First-principles data

We ran rVV10 on Heusler Rh2MnGe [Fm-3m] and found that its Rh spin moment is 0.00 μ_B and its Mn spin moment is 3.49 μ_B.